Simulation summary

crystal; symmetry; theory; result
Mg8Pd2Sn3; Cmmm; r2SCAN meta-GGA; "PDOS(EF) of palladium 4d orbitals per eV per atom of Pd 0.060; PDOS(EF) of tin 5s orbitals per eV per atom of Sn 0.049; PDOS(EF) of tin 5p orbitals per eV per atom of Sn 0.48"
ordered SrSnAs₀.₅P₀.₅; P4mm, no. 99; r2SCAN+rVV10; "PDOS(EF) of strontium 4d orbitals per eV per atom of Sr 0.11; PDOS(EF) of tin 5s orbitals per eV per atom of Sn 0.045; PDOS(EF) of tin 5p orbitals per eV per atom of Sn 0.35; PDOS(EF) of arsenic 4s orbitals per eV per atom of As 0.003; PDOS(EF) of arsenic 4p orbitals per eV per atom of As 0.32; PDOS(EF) of phosphorus 3p orbitals per eV per atom of P 0.29"
Bi1 Hg1 Sb1; P2₁/m, no. 11; r2SCAN+rVV10; "PDOS(EF) of mercury 5d orbitals per eV per atom of Hg 0.003; PDOS(EF) of bismuth 6s orbitals per eV per atom of Bi 0.015; PDOS(EF) of bismuth 6p orbitals per eV per atom of Bi 0.22; PDOS(EF) of antimony 5s orbitals per eV per atom of Sb 0.024; PDOS(EF) of antimony 5p orbitals per eV per atom of Sb 0.20"
Ca1 Cu6 Ni6; Immm, no. 71; r2SCAN meta-GGA; "PDOS(EF) of calcium 3d orbitals per eV per atom of Ca 0.12; PDOS(EF) of nickel 3d orbitals per eV per atom of Ni 0.98; PDOS(EF) of copper 3d orbitals per eV per atom of Cu 0.14"
Co3 Fe1 Se4; Cm, no. 8; r2SCAN meta-GGA; "PDOS(EF) of cobalt 3d orbitals per eV per atom of Co 0.18; PDOS(EF) of iron 3d orbitals per eV per atom of Fe 0.020; PDOS(EF) of selenium 4p orbitals per eV per atom of Se 0.029"
Al1 Ir2 Zr2; Immm, no. 71; r2SCAN meta-GGA; "PDOS(EF) of zirconium 4d orbitals per eV per atom of Zr 0.98; PDOS(EF) of iridium 5d orbitals per eV per atom of Ir 0.33; PDOS(EF) of aluminum 3p orbitals per eV per atom of Al 0.41"
Ca2Mg; P4/mmm; r2SCAN meta-GGA; PDOS(EF) of calcium 3d orbitals per eV per atom of Ca 0.84
Ba1 Cu1 Ga1 Ir1; R3m, no. 160; r2SCAN meta-GGA; "PDOS(EF) of barium 5d orbitals per eV per atom of Ba 0.40; PDOS(EF) of iridium 5d orbitals per eV per atom of Ir 0.65; PDOS(EF) of copper 3d orbitals per eV per atom of Cu 0.14; PDOS(EF) of gallium 4s orbitals per eV per atom of Ga 0.053; PDOS(EF) of gallium 4p orbitals per eV per atom of Ga 0.56"
In3 Ni1 Pt2 Sc3; P6̄2m, no. 189; r2SCAN meta-GGA; "PDOS(EF) of scandium 3d orbitals per eV per atom of Sc 0.98; PDOS(EF) of nickel 3d orbitals per eV per atom of Ni 0.61; PDOS(EF) of platinum 5d orbitals per eV per atom of Pt 0.17; PDOS(EF) of indium 5s orbitals per eV per atom of In 0.025; PDOS(EF) of indium 5p orbitals per eV per atom of In 0.65"
Pt9 Ta1 Y2; P4/mmm, no. 123; r2SCAN meta-GGA; "PDOS(EF) of yttrium 4d orbitals per eV per atom of Y 0.068; PDOS(EF) of tantalum 5d orbitals per eV per atom of Ta 0.15; PDOS(EF) of platinum 5d orbitals per eV per atom of Pt 0.32"
O13 Pb4 Sb3 Zr1; R3m, no. 160; r2SCAN meta-GGA; "PDOS(EF) of lead 6s orbitals per eV per atom of Pb 0.035; PDOS(EF) of lead 6p orbitals per eV per atom of Pb 0.23; PDOS(EF) of zirconium 4d orbitals per eV per atom of Zr 0.19; PDOS(EF) of antimony 5s orbitals per eV per atom of Sb 0.18; PDOS(EF) of antimony 5p orbitals per eV per atom of Sb 0.016; PDOS(EF) of oxygen 2p orbitals per eV per atom of O 0.049"
BaPdBi3; Pmn21; r2SCAN+rVV10; "PDOS(EF) of barium 5d orbitals per eV per atom of Ba 0.29; PDOS(EF) of palladium 4d orbitals per eV per atom of Pd 0.27; PDOS(EF) of bismuth 6s orbitals per eV per atom of Bi 0.047; PDOS(EF) of bismuth 6p orbitals per eV per atom of Bi 0.55"
ordered Ta₀.₅Nb₀.₅Sn₂; I4/mcm, no. 140; r2SCAN meta-GGA; "PDOS(EF) of tantalum 5d orbitals per eV per atom of Ta 0.90; PDOS(EF) of niobium 4d orbitals per eV per atom of Nb 0.60; PDOS(EF) of tin 5s orbitals per eV per atom of Sn 0.025; PDOS(EF) of tin 5p orbitals per eV per atom of Sn 0.22"
Mg1 Ni3 Sn3; R3̄, no. 148; r2SCAN meta-GGA; "PDOS(EF) of nickel 3d orbitals per eV per atom of Ni 0.35; PDOS(EF) of tin 5s orbitals per eV per atom of Sn 0.038; PDOS(EF) of tin 5p orbitals per eV per atom of Sn 0.28"
Ga1 Ta1 Zn2; P4/mmm, no. 123; r2SCAN meta-GGA; "PDOS(EF) of tantalum 5d orbitals per eV per atom of Ta 0.48; PDOS(EF) of zinc 3d orbitals per eV per atom of Zn 0.010; PDOS(EF) of gallium 4s orbitals per eV per atom of Ga 0.003; PDOS(EF) of gallium 4p orbitals per eV per atom of Ga 0.12"
Ga1 Ni2 Zr1; P6₃/mmc, no. 194; r2SCAN meta-GGA; "PDOS(EF) of nickel 3d orbitals per eV per atom of Ni 0.40; PDOS(EF) of zirconium 4d orbitals per eV per atom of Zr 0.80; PDOS(EF) of gallium 4s orbitals per eV per atom of Ga 0.022; PDOS(EF) of gallium 4p orbitals per eV per atom of Ga 0.59"